BaCuBiAs (space group I4/mmm), wavelength: 555, thickness: 10 | r²SCAN, from the optical spectrum | plasma energy of the free electrons 5.34 eV
YAu2 (space group No. 139) | r²SCAN, from the optical spectrum | plasma energy of the free electrons 4.89 eV
KNa4In2 (space group No. 59) | r²SCAN+rVV10, from the optical spectrum | plasma energy of the free electrons 3.13 eV
KPd2Cd2 (space group No. 139), wavelength: 633, thickness: 10 | r²SCAN, from the optical spectrum | plasma energy of the free electrons 4.98 eV
BaMg2PbSn (space group P4/nmm), wavelength: 633, thickness: 10 | r²SCAN+rVV10, from the optical spectrum | plasma energy of the free electrons 4.37 eV
LiPd2H (space group No. 164), wavelength: 633, thickness: 10 | r²SCAN, from the optical spectrum | plasma energy of the free electrons 6.22 eV
HgTaS2 (space group No. 26) | r²SCAN+rVV10, from the optical spectrum | plasma energy of the free electrons 3.35 eV
AgNb3S6 (space group No. 189) | r²SCAN, from the optical spectrum | plasma energy of the free electrons 2.47 eV
TiTa4C5 (space group I4/mmm) | r²SCAN, from the optical spectrum | plasma energy of the free electrons 7.32 eV
NaSrHg2 (space group No. 225) | r²SCAN, from the optical spectrum | plasma energy of the free electrons 5.81 eV
SrPd2Si2 (space group I4/mmm), wavelength: 800, thickness: 10 | PBEsol, from the optical spectrum | plasma energy of the free electrons 5.31 eV
Y2NiTe6 (space group No. 38) | r²SCAN+rVV10, from the optical spectrum | plasma energy of the free electrons 5.86 eV
PbZn19Sn2S19 (space group No. 156), wavelength: 555, thickness: 200 | r²SCAN, from the optical spectrum | plasma energy of the free electrons 2.12 eV
Li2Lu5H2Te6 (space group P-3m1), wavelength: 633, thickness: 10 | r²SCAN, from the optical spectrum | plasma energy of the free electrons 3.02 eV
BaMg4P (space group No. 63) | r²SCAN, from the optical spectrum | plasma energy of the free electrons 3.72 eV
Th7Ru3 (space group No. 186) | r²SCAN, from the optical spectrum | plasma energy of the free electrons 2.04 eV
BaMo2N4 (space group No. 82) | r²SCAN, from the optical spectrum | plasma energy of the free electrons 2.97 eV
tetragonal Ni12P5 | r²SCAN, from the optical spectrum | plasma energy of the free electrons 3.18 eV
LuTe2 (space group No. 129) | r²SCAN+rVV10, from the optical spectrum | plasma energy of the free electrons 5.10 eV
YTaB4 (space group No. 65) | r²SCAN, from the optical spectrum | plasma energy of the free electrons 2.51 eV
LiTlSb2 (space group No. 123) | r²SCAN+rVV10, from the optical spectrum | plasma energy of the free electrons 7.15 eV
CaHgTl (space group No. 187), wavelength: 633, thickness: 10 | PBEsol, from the optical spectrum | plasma energy of the free electrons 5.60 eV
CsIr2Bi2 (space group I4/mmm), wavelength: 633, thickness: 10 | r²SCAN, from the optical spectrum | plasma energy of the free electrons 3.01 eV
CsSe (space group No. 176) | r²SCAN, from the optical spectrum | plasma energy of the free electrons 2.12 eV
ScCu4Sn (space group F-43m) | r²SCAN, from the optical spectrum | plasma energy of the free electrons 4.02 eV
CaMg2Ag (space group No. 63) | r²SCAN, from the optical spectrum | plasma energy of the free electrons 5.02 eV
CaGeN (space group No. 129) | r²SCAN+rVV10, from the optical spectrum | plasma energy of the free electrons 5.63 eV
NbRhSi (space group No. 62) | r²SCAN, from the optical spectrum | plasma energy of the free electrons 1.77 eV
Cu2TeI (space group No. 99) | r²SCAN+rVV10, from the optical spectrum | plasma energy of the free electrons 3.31 eV
TiNbB2Cl2 (space group P3m1), wavelength: 633, thickness: 10 | PBEsol, from the optical spectrum | plasma energy of the free electrons 3.81 eV
Pt2PdSi (space group No. 63) | r²SCAN, from the optical spectrum | plasma energy of the free electrons 5.32 eV
Sc3AuHg2N2 (space group No. 164) | r²SCAN+rVV10, from the optical spectrum | plasma energy of the free electrons 3.56 eV